Computed values

tetragonal (P42/nmc) ZrO2 with La on 3.12% of the cation sites, Al on 3.12% of the cation sites and compensating vacancies on 1.56% of the O sites (stress-free, one quasi-random Zr30LaAlO63 cell) was studied in r2SCAN+rVV10, where its effective coordination number of O equals 3.2 and its mean bond length around O equals 2.138 Å.
polar orthorhombic (Pca21) Hf0.5Zr0.5O2 with Zn on 6.25% of the cation sites and compensating vacancies on 3.12% of the O sites (stress-free, one quasi-random Hf15Zr15Zn2O62 cell) was studied in r2SCAN+rVV10, where its effective coordination number of O equals 3.4 and its mean bond length around O equals 2.128 Å.
titanium-doped Hf₀.₅Zr₀.₅O₂, antipolar orthorhombic phase (Pbca), dopant concentration 6.25% of cation sites (+3% biaxial strain relative to the polar phase's (001) plane, lowest-energy orientation for this phase, one Hf₁₅Zr₁₅Ti₂O₆₄ SQS cell) was studied in r2SCAN+rVV10, where its effective coordination number of O equals 3.4 and its mean bond length around O equals 2.148 Å.
Within r2SCAN+rVV10, polar orthorhombic (Pca21) HfO2 with La on 6.25% of the cation sites and W on 3.12% of the cation sites (stress-free, one quasi-random Hf29La2WO64 cell) is found to have an effective coordination number of O of 3.3 and a mean bond length around O of 2.127 Å.
Within r2SCAN+rVV10, polar orthorhombic (Pca21) Hf₀.₅Zr₀.₅O₂ with Gd on 6.25% of the cation sites and compensating vacancies on 1.56% of the O sites ((001) film, biaxial strain ε = +1%, one quasi-random cation arrangement in a Hf₁₅Zr₁₅Gd₂O₆₃ cell) is found to have an effective coordination number of O of 3.3 and a mean bond length around O of 2.148 Å.
Within r2SCAN+rVV10, polar orthorhombic (Pca21) Hf₀.₅Zr₀.₅O₂ with Er on 6.25% of the cation sites and compensating vacancies on 1.56% of the O sites ((111) film, biaxial strain ε = -2%, one quasi-random cation arrangement in a Hf₁₅Zr₁₅Er₂O₆₃ cell) is found to have an effective coordination number of O of 3.4 and a mean bond length around O of 2.126 Å.
Within r2SCAN+rVV10, antipolar orthorhombic (Pbca) HfO2 with La on 6.25% of the cation sites and Ta on 6.25% of the cation sites (stress-free, one quasi-random Hf28La2Ta2O64 cell) is found to have an effective coordination number of O of 3.3 and a mean bond length around O of 2.133 Å.
Within r2SCAN+rVV10, antipolar orthorhombic (Pbca) Hf0.5Zr0.5O2 with Ce on 6.25% of the cation sites (clamped to the polar phase's (001) plane at 0% biaxial strain, in its own lowest orientation, one quasi-random Hf15Zr15Ce2O64 cell) is found to have an effective coordination number of O of 3.4 and a mean bond length around O of 2.147 Å.
zinc blende Zn0.67Mg0.33O with Y on 4.17% of the cation sites and compensating vacancies on 2.08% of the cation sites (stress-free, one quasi-random Zn29Mg16Y2O48 cell) was studied in r2SCAN+rVV10, where its effective coordination number of O equals 3.9 and its mean bond length around O equals 1.972 Å.
polar orthorhombic (Pca21) Hf0.5Zr0.5O2 with Si on 6.25% of the cation sites (stress-free, one quasi-random Hf15Zr15Si2O64 cell) was studied in r2SCAN+rVV10, where its effective coordination number of O equals 3.0 and its mean bond length around O equals 2.078 Å.
P21/c Hf₀.₅Zr₀.₅O₂ with 6.25% of the cations replaced by La, charge-balanced by O vacancies at 1.56% site concentration (0% biaxial strain relative to the polar phase's (001) plane, lowest-energy orientation for this phase, one Hf₁₅Zr₁₅La₂O₆₃ SQS cell) was studied in r2SCAN+rVV10, where its effective coordination number of O equals 3.3 and its mean bond length around O equals 2.139 Å.
Within r2SCAN+rVV10, polar orthorhombic (Pca21) Hf₀.₅Zr₀.₅O₂ with Ca on 3.12% of the cation sites and compensating vacancies on 1.56% of the O sites ((001) film, biaxial strain ε = 0%, one quasi-random cation arrangement in a Zr₁₆Hf₁₅CaO₆₃ cell) is found to have an effective coordination number of O of 3.4 and a mean bond length around O of 2.137 Å.
Within r2SCAN+rVV10, Sc-doped antipolar orthorhombic Pbca Hf₀.₅Zr₀.₅O₂ with 6.25% Sc on the cation sites and 1.56% charge-compensating O vacancies on the O sites (0% biaxial strain relative to the polar phase's (111) plane, lowest-energy orientation for this phase, one Hf₁₅Zr₁₅Sc₂O₆₃ SQS cell) is found to have an effective coordination number of O of 3.4 and a mean bond length around O of 2.138 Å.
Within r2SCAN+rVV10, polar orthorhombic (Pca21) Hf₀.₅Zr₀.₅O₂ with Mg on 3.12% of the cation sites and compensating vacancies on 1.56% of the O sites (0 GPa, Zr₁₆Hf₁₅MgO₆₃ quasirandom supercell, single configuration) is found to have an effective coordination number of O of 3.4 and a mean bond length around O of 2.134 Å.
Within r2SCAN+rVV10, t-Hf₀.₇₅Zr₀.₂₅O₂:Sr (P42/nmc) with 6.25% Sr on the cation sublattice and 3.12% charge-compensating V_O on the O sublattice (0 GPa, Hf₂₃Zr₇Sr₂O₆₂ quasirandom supercell, single configuration) (remark: the tetragonal cell is distorted, and is tetragonal only on average) is found to have an effective coordination number of O of 3.4 and a mean bond length around O of 2.143 Å.
Within r2SCAN+rVV10, silicon-doped Hf₀.₅Zr₀.₅O₂, antipolar orthorhombic phase (Pbca), dopant concentration 9.38% of cation sites (0 GPa, Zr₁₅Hf₁₄Si₃O₆₄ quasirandom supercell, single configuration) is found to have an effective coordination number of O of 3.0 and a mean bond length around O of 2.060 Å.
wurtzite Al₀.₆₇Sc₀.₃₃N with carbon and oxygen impurities occupying 4.17% and 4.17% of the anion sublattice, respectively (0 GPa, Al₃₂Sc₁₆C₂N₄₄O₂ quasirandom supercell, single configuration) was studied in r2SCAN+rVV10, where its effective coordination number of O equals 3.6, its mean bond length around O equals 1.954 Å, its effective coordination number of C equals 4.1 and its mean bond length around C equals 2.003 Å.
Within r2SCAN+rVV10, P42/nmc tetragonal Hf₀.₅Zr₀.₅O₂ containing 6.25% germanium on the metal sites (0 GPa, Hf₁₅Zr₁₅Ge₂O₆₄ quasirandom supercell, single configuration) is found to have an effective coordination number of O of 3.0 and a mean bond length around O of 2.098 Å.
Within r2SCAN+rVV10, tetragonal (P42/nmc) Hf0.5Zr0.5O2 with Y on 6.25% of the cation sites, compensating vacancies on 1.56% of the O sites and uncompensated vacancies on 3.12% of the O sites (stress-free, one quasi-random Hf15Zr15Y2O61 cell) is found to have an effective coordination number of O of 3.4 and a mean bond length around O of 2.155 Å.
lanthanum- and gallium-doped Pca2_1 ZrO₂ with the two dopants on 6.25% and 6.25% of the cation sites respectively and 3.12% of the O sites vacant for charge compensation (0 GPa, Zr₂₈La₂Ga₂O₆₂ quasirandom supercell, single configuration) was studied in r2SCAN+rVV10 (remark: the polar phase is strongly distorted), where its effective coordination number of O equals 3.2 and its mean bond length around O equals 2.128 Å.
Within r2SCAN+rVV10, Pb-doped antipolar orthorhombic Pbca Hf₀.₅Zr₀.₅O₂ with 3.12% Pb on the cation sites and 1.56% charge-compensating O vacancies on the O sites (0 GPa, Zr₁₆Hf₁₅PbO₆₃ quasirandom supercell, single configuration) is found to have an effective coordination number of O of 3.4 and a mean bond length around O of 2.139 Å.
Within r2SCAN+rVV10, ZrO₂:Al,Ga (P21/c monoclinic), Al on 3.12% and Ga on 3.12% of cation sites, compensating vacancies on 1.56% of O sites (0 GPa, Zr₃₀AlGaO₆₃ quasirandom supercell, single configuration) is found to have an effective coordination number of O of 3.3 and a mean bond length around O of 2.123 Å.
HfO₂:Y,Nb (3.12 and 3.12 cat%, respectively) in the monoclinic P21/c phase (0 GPa, Hf₃₀YNbO₆₄ quasirandom supercell, single configuration) was studied in r2SCAN+rVV10, where its effective coordination number of O equals 3.4 and its mean bond length around O equals 2.126 Å.
the tetragonal P42/nmc phase of ZrO₂ with Gd (6.25% of cation sites) and Ge (3.12% of cation sites), charge-balanced by vacancies on 1.56% of the O sublattice (0 GPa, Zr₂₉Gd₂GeO₆₃ quasirandom supercell, single configuration) was studied in r2SCAN+rVV10, where its effective coordination number of O equals 3.3 and its mean bond length around O equals 2.140 Å.